Simulation summary

a C vacancy near the interface of SiO₂ on the (11̄00) face of 4H-SiC (distance to interface 2: 2.1 Å, within 4H-SiC, site coordination: 4 Si) was studied in r²SCAN (remark: one site in one model; shallow levels aren't counted; the defect moves or rebonds away from this site), where its stable charge state q at EF = EV (4H-SiC) equals 2 e and its q(EF = EC), 4H-SiC equals -2 e.
Within RPBE//r2SCAN+rVV10, formerly bare c-TaN(100) after exchanging 1.3 N per nm² for O at 2 O per N (0.77 nm² surface cell) (remark: a rebuilt layer, which a real surface needn't reach; r2SCAN+rVV10's magnetism here may be an artefact; the starting surface has a lower form) is found to have a φ of 3.70 eV and a work function change relative to the unmodified surface of 0.76 eV.
the reaction intermediate for Al–N bond cleavage by F⁻ in AlCl₂(H₂O)-NHAl(OH)₂(H₂O) (AlN cluster model) in aqueous solution (3 further explicit waters, etchant at 1 mol/L, a path on which the metal first binds the new group; at this point: with the bond whole and a new group other than water on the metal) was studied in ωB97M-V/SMD//B3LYP-D4, where its Al-N Wiberg bond order (bond to the leaving group) equals 0.40, its central Al atomic charge (IAO) equals 1.24 e, its partial charge on the leaving nitrogen from intrinsic atomic orbital analysis equals -1.05 e and its Wiberg bond index of the newly formed Al–F bond equals 0.48.
CCCO(ads) → C2(ads) + CO(ads) on Rh(100) was studied in harmonic transition-state theory on r2SCAN+rVV10//rev-vdW-DF2 (remark: the same calculation in rev-vdW-DF2 missed its lab check on barriers), where its log10 of the rate constant of the forward reaction in s⁻¹ at 200 °C equals 7.2, its log10 of the rate constant of the forward reaction in s⁻¹ at 300 °C equals 8.3, its log10 of the rate constant of the forward reaction in s⁻¹ at 400 °C equals 9.1 and its lg(k_rev/s⁻¹) at 300 °C, site-normalised, unit coverages equals 2.6.
An O atom (bonded to 2 In, 1 Ga and 1 Zn; 3.46 Å from the defect) at an O vacancy holding one H (charge +1; as H on metal; the missing O was bonded to 2 In and 1 Ga; nearest metals In at 1.9 Å, In at 2.1 Å, Ga at 2.8 Å, Zn at 3.3 Å and Ga at 3.4 Å) in a-In–Ga–Zn–O with cation ratio In:Ga:Zn = 1:3:2 was studied in HSE06 on r2SCAN geometries (remark: such values missed their lab check; a learned potential made the glass), where its ¹⁷O quadrupole coupling constant (C_Q) equals -2.96 MHz.
Within HSE06 on r2SCAN geometries, the 12 Zn atoms in amorphous ternary oxide containing indium and zinc in a mole ratio of 5 to 1 (quenched sample no. 4, free of defects) (remark: such values missed their lab check; a learned potential made the glass) is found to have an average magnitude of the ⁶⁷Zn quadrupole coupling constant C_Q over all Zn atoms of 23.9 MHz, a mean abs(C_Q) of ⁶⁷Zn (8 sites, Zn–O CN = 4) of 26.2 MHz and a mean abs(C_Q) of ⁶⁷Zn (4 sites, Zn–O CN = 5) of 19.3 MHz.
The band of the antisymmetric C-H stretch of CH3 bonded to Al and Ir (the higher in wavenumber of 2 such; one mode per cell) at the reacting site before the step Cl* + AlMe2* → AlMe2Cl (earlier: AlMe2Cl monomer dissociates at its bond to Cl) on bare Ir(111) (1.0 nm² cell) was studied in PBEsol (remark: not checked against measurements), where its infrared band strength per cell for out-of-plane polarisation equals 0.0 km/mol.
Within PBE0-D3(BJ) on r2SCAN+rVV10 geometries, the reaction Si-O + CH3OH → Si-OCH3 + H-O of one molecule with one Si-O bond in amorphous SiOCN network in which 11% of the atoms are hydrogen (simulation cell Si₄₀O₄₀N₁₈C₁₀H₁₄) (single 1.63 Å bond picked for low TS energy, attacked Si 4-fold coordinated by O, leaving O 2-fold coordinated by Si, bond angle at that O 156°) (remark: the glass is a bond-switching model) is found to have a calculated gamma-point energy gap of the simulation cell before exposure to the molecule of 6.46 eV, a calculated Eg(Γ) of the cell in the reactant complex of 6.42 eV, a calculated transition-state band gap at Γ of 6.41 eV and a calculated zone-center band gap of the reacted supercell of 6.43 eV.